Calculated properties

gaseous CHCl2Br, name: bromodichloromethane / ωB97X-D3(BJ) / θ(Cl–C–H) 108 deg